Calculated properties

F6O9Si2TiY4 (Cmcm, #63) by r²SCAN -> mean phonon frequency (Y) 195 cm-1, mean phonon frequency (Ti) 323 cm-1, mean phonon frequency (Si) 582 cm-1, mean phonon frequency (O) 488 cm-1, mean phonon frequency (F) 285 cm-1